Simulation summary

- bare a-HfO2, surface Hf atom (bonded to 6 O; 1.3 Å below the surface's top heavy atom; one of 2 alike): HSE06 ΔSCF on r²SCAN+rVV10 geometries (remark: its lab check passed, but had no case like this; one small patch, and a learned potential made the glass; less sure for a transition metal in a compound) XPS chemical shift of Hf 4f7/2 from the substrate component -0.45 eV
- α-cristobalite SiO2(101) with 4.9 Q³ silanols/nm², Hf atom (in Cl2HHfO2; bonded to 2 O and 2 Cl, and to 2 O of the surface) of the adsorbed product of the step O-HfCl3* + H2O2 → O-HfCl2(OOH)* + HCl (earlier: HfCl4 binds at O-H and loses Cl as HCl), surface concentration Γ = 0.61 nm⁻²: HSE06 ΔSCF on r²SCAN+rVV10 geometries (remark: not checked against measurements; the product may have lower forms; less sure for a transition metal in a compound) Hf 4f7/2 binding energy shift relative to Hf bonded to 4 Cl in gas-phase HfCl4 -1.00 eV
- amorphous InGaZnO4 with a surface OH density of 6.9 nm⁻², Hf atom (in Cl2Hf; bonded to 2 Cl, and to 2 O of the surface) of the adsorbed product of the step O-H* + O-HfCl3* → (O)2HfCl2* + HCl (earlier: HfCl4 binds at O-H and loses Cl as HCl), surface concentration Γ = 0.86 nm⁻²: r²SCAN ΔSCF on r²SCAN+rVV10 geometries (remark: not checked against measurements; one small patch, and a learned potential made the glass; the surface is metastable, as it has a lower form; the product may have lower forms; less sure for a transition metal in a compound) Hf 4f7/2 binding energy shift relative to Hf bonded to 4 Cl in gas-phase HfCl4 -3.39 eV, Hf 4f7/2 initial-state shift vs. Hf bound to 4 Cl in HfCl4(g) -2.49 eV, final-state contribution to the Hf 4f7/2 core-level shift relative to Hf bonded to 4 Cl in gas-phase HfCl4 -0.90 eV
- β-Si3N4 (0001) facet functionalized with NH2 at 6.0/nm² and NH at 6.0/nm², Hf atom (in C2H10HfN3; bonded to 3 N, and to 3 N of the surface) of the adsorbed product of the step N-Hf(NH2)(NMe2)2* + NH3 → N-Hf(NH2)2(NMe2)* + HNMe2 (earlier: Hf(NMe2)4 binds at N-H and loses NMe2 as HNMe2, then NH3 replaces the grafted group's NMe2 with NH2, releasing HNMe2), surface concentration Γ = 0.67 nm⁻²: HSE06 ΔSCF on r²SCAN+rVV10 geometries (remark: not checked against measurements; the product may have lower forms; less sure for a transition metal in a compound) Hf 4f7/2 chemical shift ΔEB relative to Hf with 4 N nearest neighbours in Hf(NMe2)4 vapour -1.04 eV